## *CH$_{2}$OH → *HCHO + *H over Ir(100)
rev-vdW-DF2 results
remark: this method missed its lab check
activation barrier from the adsorbed reactant: 0.54 eV

## Si(100)-(2×1) with two F atoms per dimer, one at each end, N atom (bonded to 2 C and Zr, and to Si of the surface) of intact adsorbed Zr(NMe2)4, adsorption density 0.85 nm⁻²
r²SCAN on r²SCAN+rVV10 geometries results
remark: at best metastable, as a reacted form is lower
Bader charge of N (ground state): -1.49 e
Bader charge of N (with the core hole, counting its charge): -1.32 e
adsorbate's gain of Bader electrons with the core hole (which overstates the charge transfer): 0.22

## 4H-silicon carbide, Ru$_\text{i}$, M$_{tot}$ = 0 μ_B at q = +2, M$_{tot}$ = 1 μ_B at q = +1
DD-r²SCAN results
remark: the carrier changes its orbital on the way; from an extrapolated curve; such barriers missed their lab check, and real ones can be far lower
classical capture barrier from the configuration-coordinate curves (electron capture at charge +2): 0.88 eV

## amorphous gallium zinc oxide with an atomic Ga:Zn ratio of 5:1, Ga atom (bonded to 4 O; 3.19 Å from the defect) at an O vacancy with one H 4.0 Å away (charge +1; as H on metal; the missing O was bonded to 3 Ga; the metals nearest to the vacant site are Ga at 1.7 Å, Ga at 2.1 Å, Ga at 2.4 Å, Ga at 3.0 Å and Ga at 3.4 Å)
LAK on r²SCAN geometries results
remark: such values missed their lab check; a learned potential made the glass; includes a lasting rearrangement of the glass
quadrupole coupling C_Q of ⁷¹Ga: -22.3 MHz

## aminated monoclinic HfO$_{2}$(001) with 3.8 bridging NH$_{2}$ and 3.8 bridging OH per nm², band of the wag of NH2 bonded to two Hf (mixed with the twist of NH2 bonded to two Hf; 3 modes per cell) at the reacting site before the step N-H* + HfCl4 → N-HfCl3* + HCl, simulation cell of 1.1 nm²
rev-vdW-DF2 results
remark: such values missed their lab check in r2SCAN+rVV10
harmonic wavenumber (intensity-weighted mean): 707 cm-1

## hydroxylated alpha-Al$_{2}$O$_{3}$ (0001) carrying 15.3 × 10¹⁴ bridging OH/cm², band of the antisymmetric Hf-O stretch of O bonded to two Al and Hf (mixed with the Al-O stretch of O bonded to two Al and Hf; one mode per cell) at the reacting site after the step O-H* + O-Hf(OH)3* → (O)2Hf(OH)2* + H2O (earlier: HfCl4 binds at O-H and loses Cl as HCl, then H2O replaces the grafted group's Cl with OH, releasing HCl (three times)), simulation cell of 1.4 nm²
PBEsol results
remark: not checked against measurements; the product may have lower forms; less sure, as it couples to atoms that were held
infrared intensity (per cell, field normal to the surface): 26 km/mol

## rutile TiO$_{2}$/HfO$_{2}$ (101) superlattice, cation planes per layer: 3/1, stress-free, SG P21/c, axes: ideal rutile, single domain, const. strain, T = 0 K
r²SCAN+rVV10 with PBEsol's Born charges and ε∞ results
remark: this method missed its lab check; the rutile cell can't hold a distortion that may lower it; functionals disagree on whether it's polar; undoped rutile TiO2 comes out much too soft
mean static permittivity: 284
static permittivity normal to the layers: 99.4
static permittivity along a: 197
static permittivity along b: 465
static permittivity along c: 189

## amorphous phase of In-Ga-Zn-O with 3:2:1 cation stoichiometry, Ga atom (bonded to 4 O; to 5 O without the defect; 2.76 Å from the defect) at an O vacancy holding two H (charge +2; as one H on metal and a hydroxyl; the missing O was bonded to 1 In, 1 Ga and 1 Zn; nearest metals Zn at 1.9 Å, Ga at 1.9 Å, In at 2.3 Å, Ga at 3.3 Å and In at 3.7 Å)
LAK on r²SCAN geometries results
remark: such values missed their lab check; a learned potential made the glass; the sign means little, as η is near 1
quadrupole coupling C_Q of ⁷¹Ga: -13.4 MHz

## Ta(CH$_{3}$)$_{3}$Cl(a) → Ta(CH$_{3}$)$_{2}$Cl(a) + CH$_{3}$(a) on Al-terminated Al$_{3}$Ta(110) with 2.9 adsorbed C$_{2}$H$_{5}$ per nm², A = 1.4 nm²
optB88-vdW//rev-vdW-DF2 results
remark: the same calculation in rev-vdW-DF2 missed its lab check on clean surfaces' barriers; the saddle has no imaginary mode on a rigid slab; the clean surface was searched harder than the layer
energy of the transition state less that on the clean surface, both relative to the gas: 0.54 eV

## cubic boron nitride, B$_\text{i}$, M$_{tot}$ = 1 μ_B at q = 0, M$_{tot}$ = 0 μ_B at q = -1
r²SCAN results
mass-weighted displacement ΔQ between the charge states (0/-1): 0.41 amu^½ Å
largest displacement of an atom between the charge states (0/-1): 0.04 Å

## reaction chd* → cyclo[CH2CHCHCHCHCH]* + H* on Si/Ti-terminated Ti5Si3(0001), chd: 1,3-cyclohexadiene
rev-vdW-DF2 results
remark: this method missed its lab check; the program warned about an electronic state
activation barrier from the adsorbed reactant: 0.77 eV
energy of the transition state relative to the gas-phase reactant: -1.80 eV

## 2H-aluminum nitride, Ag$_\text{Al}$, q = +1, 3 unpaired spins
HSE06 results
remark: from a small supercell, whose images affect the defect strongly
on-site force constant of Ag (softest direction): 10.2 eV/Å²
on-site force constant of Ag (intermediate direction): 10.3 eV/Å²
on-site force constant of Ag (stiffest direction): 10.3 eV/Å²

## amorphous gallium zinc oxide with an atomic Ga:Zn ratio of 1:2, Zn atom (neighbours O at 1.93, 2.18 and 2.36 Å; H at 1.53 Å; nearest metal Zn at 2.83 Å; 1.53 Å from the defect) at an O vacancy holding two H (charge 0; as two H on metals; the missing O was bonded to 1 Ga and 3 Zn; nearest metals Ga at 1.8 Å, Zn at 2.1 Å, Zn at 2.2 Å, Zn at 3.1 Å and Zn at 3.2 Å)
HSE06 ΔSCF on r²SCAN geometries results
remark: not checked against measurements; a learned potential made the glass; includes a lasting rearrangement of the glass
core-level Zn 2p binding-energy shift (relative to its element's mean in the defect-free film): 0.59 eV

## H2O adsorbed on Ru(0001) precovered with 1.3 dmbd per nm², 1.59 nm² cell, dmbd: 2,3-dimethylbutadiene
optB88-vdW//rev-vdW-DF2 results
remark: the same calculation in rev-vdW-DF2 missed its lab check on clean surfaces
adsorption energy (negative if bound): -0.58 eV

## Al2SbAs (P-4m2), H on As's site, an ordered alloy
r²SCAN+rVV10 with HSE06 band edges results
remark: a lower state may be missing
zero phonon line (electron capture at charge +2): 0.72 eV
relaxation energy (electron capture at charge +2): 0.44 eV
mean phonon energy (electron capture at charge +2): 23 meV
lower bound on the Huang Rhys factor (electron capture at charge +2): 18.7
classical barrier to nonradiative capture (electron capture at charge +2): 0.05 eV

## second intermediate in the aqueous cleavage of the Si-Sb bond of Si(OH)3-SbH2 (a cluster model of antimony-doped silicon) by water, 3 further explicit waters, in pure water, associative path; at this point: with the bond broken and a new group on the center
ωB97M-V/SMD//B3LYP-D4 results
intrinsic atomic orbital charge on the central Si: 1.96 e
intrinsic atomic orbital charge on the leaving Sb: -0.53 e

## amorphous phase of In-Ga-Zn-O with 1:2:1 cation stoichiometry, O atom (bonded to 2 Ga and 1 Zn; 3.33 Å from the defect) at interstitial H (charge +1; as a hydroxyl; nearest metals Ga at 2.5 Å, Ga at 2.5 Å, Zn at 2.9 Å, In at 3.0 Å and In at 4.0 Å)
r²SCAN results
remark: such values missed their lab check; a learned potential made the glass; includes a lasting rearrangement of the glass; the sign means little, as η is near 1
quadrupole coupling C_Q of ¹⁷O: -4.89 MHz
field-gradient asymmetry η: 0.99

## SiH$_{2}$I$_{2}$ adsorbed on Si-terminated tetragonal MoSi$_{2}$(112) precovered with 2.4 (CH$_{3}$)$_{3}$CN per nm², A = 1.65 nm²
RPBE//rev-vdW-DF2 results
remark: the same calculation in rev-vdW-DF2 missed its lab check on clean surfaces; the clean surface's cell may differ in width
change in adsorption energy from the clean surface (positive if weaker): 0.06 eV

## Al8Mo3 (C2/m), interstitial O next to a vacancy of Al, vacancy on the 4i Al site whose nearest neighbor is Al at 2.65 Å, cell with β = 101°
r²SCAN + defect scattering theory results
remark: not checked against measurements; only the initial slope, as a whole at.% may add far less; may not be converged with the cell's size
residual resistivity in the dilute limit (averaged over directions): 4970 μΩ cm per at.%
residual resistivity in the dilute limit (along a): 3350 μΩ cm per at.%
residual resistivity in the dilute limit (along b): 7560 μΩ cm per at.%
residual resistivity in the dilute limit (along c): 4310 μΩ cm per at.%

## hydroxylated β-Ga$_{2}$O$_{3}$(010) (5.8 terminal and 5.8 bridging OH/nm²) after adsorption of 2.9 HF/nm², removal of one surface atom as H2O(g), cell area 1.37 nm²
HSE06//r²SCAN+rVV10 results
remark: not checked against measurements; an upper bound; the starting surface has a lower form
removal energy (at the easiest site found, with any ligands taken from the surface): 0.68 eV

## gas-phase proton-transfer reaction RhCl₃F₃ + HCl → RhCl₄F₂ + HF
r²SCAN-D4//ωB97X-D3(BJ) results
remark: the same calculation in ωB97M-V missed its lab check on activation energies; a ground state's spin is unsure; a species has a lower, rearranged form
activation enthalpy at 298 K (from separated reactants, quartet path): 23.0 kJ/mol

## In$_{2}$O$_{3}$ in the amorphous state, In atom (bonded to 6 O; 2.68 Å from the defect) at interstitial H (charge -1; as a hydroxyl; nearest metals In at 2.5 Å, In at 2.7 Å, In at 2.8 Å, In at 2.9 Å and In at 2.9 Å)
r²SCAN results
remark: such values missed their lab check, which had only other elements; a learned potential made the glass; it may ionize in a larger cell; metals trap two of the electrons, and in HSE06 such forms are almost never as stable as charge +1; includes a lasting rearrangement of the glass
quadrupole coupling C_Q of ¹¹⁵In: 348 MHz
field-gradient asymmetry η: 0.32

## amorphous SiO$_{2}$ with 4.1 F/nm², etch step (*O)SiF3 + Cl(g) → *O• + SiClF3(g) (Cl• breaking the last Si-O back bond, from the Si side; once the site has reacted with 1 HF), starting geometry around one Si atom: Si-F bonds of 1.56, 1.56 and 1.57 Å, Si-O bond of 1.60 Å, in a cell of 1.45 nm²
ωB97M-V//r²SCAN+rVV10 with a CCSD(T) cluster correction results
remark: this method missed its lab check on barriers; one patch of a glass that a learned potential made; one site of one small amorphous model; semilocal DFT tends to lower or remove radicals' barriers; the surface is metastable, as it has a lower form
activation barrier (from the adsorbed state): 1.59 eV
reverse barrier (from the adsorbed products): 0.09 eV
overall barrier (largest rise from any state to a later one, desorption included): 1.79 eV

## Os (P63/mmc), Pd migration by the vacancy mechanism, on Os's site, paired with a vacancy of Os
r²SCAN results
remark: this method missed its lab check on differences between solutes
activation energy of diffusion with equilibrium vacancies: 6.07 eV
activation energy of diffusion at a fixed vacancy concentration: 2.80 eV